Zr6Co5Ni (Immm) / r²SCAN / V/N 16.5 Å³/atom
Ge1 Mo1 Pt2 Si2 (Pmc2$_1$, No. 26) / r²SCAN / absolute value of eQV_zz/h at the germanium nucleus 48.2 MHz / frequency of the uppermost Ge NQR line 7.52 MHz
CsYCuBr5 (C2/c) / r2SCAN+rVV10 / electron effective mass at 10° from the c axis 0.52 mₑ / electron effective mass along [010] 1.1 mₑ / effective electron mass at 10° to the a* axis 1.4 mₑ
As3 Ir4 Sn1 Sr2 (P-4m2, No. 115) / r²SCAN / unscreened plasma frequency 3.60 eV / root mean square (RMS) electron velocity on the Fermi surface 5.29 ×10⁵ m/s / interconnect figure of merit ρλ 20.8 ×10⁻¹⁶ Ω m² / lowest free-carrier plasma energy 2.79 eV / largest intraband plasma frequency 3.94 eV / resistivity scaling figure of merit ρλ for the best axis 17.5 ×10⁻¹⁶ Ω m²
Co2 Rh1 Sn3 (Cmmm, No. 65) / r²SCAN / Sn 5p orbital occupancy per atom 2.7 / centre of gravity of the occupied Sn 5p states with respect to the Fermi energy -3.71 eV
Ca11 Sr1 (P6/mmm, No. 191) / r²SCAN / saturation magnetisation μ_0M_s 0.014 T / spin polarisation at the Fermi level -7 %
yttrium selenide fluoride (P6$_3$/mmc, No. 194) / r2SCAN shifted to the HSE06 gap / refractive index in the long-wavelength limit 2.22 / electronic part of the relative permittivity (ε$_{el}$) 4.91 / index of refraction at 589 nm 2.34 / optical birefringence (λ → ∞) 0.123 / birefringence at 589 nm 0.129 / V$_d$ 13
La1 Sn2 Sr1 (Pmc2$_1$, No. 26) / r²SCAN / DOS at E$_F$ with SOC 0.62 per eV per atom
CaMg5Rh2 (Immm) / r²SCAN / ⟨V$_{Bader}$⟩(Ca) 16.2 Å³ / ⟨V$_{Bader}$⟩(Mg) 9.8 Å³ / ⟨V$_{Bader}$⟩(Rh) 52.3 Å³
Ba2 Ge1 Po2 S2 (P2$_1$/m, No. 11) / r2SCAN+rVV10 / ⟨V$_{Bader}$⟩(Ba) 27.7 Å³ / ⟨V$_{Bader}$⟩(Ge) 17.1 Å³ / ⟨V$_{Bader}$⟩(Po) 48.5 Å³ / ⟨V$_{Bader}$⟩(S) 29.8 Å³
Li2 Pm1 S4 Y1 (P2/m, No. 10) / r2SCAN shifted to the HSE06 gap / refractive index in the long-wavelength limit 2.33 / electronic part of the relative permittivity (ε$_{el}$) 5.45 / index of refraction at 589 nm 2.46 / optical birefringence (λ → ∞) 0.095 / birefringence at 589 nm 0.115 / V$_d$ 14
Al3 Fe1 V12 (Pmmm, No. 47) / r²SCAN / average Bader charge of V 0.22 e / average Bader charge of Fe -1.38 e / average Bader charge of Al -0.41 e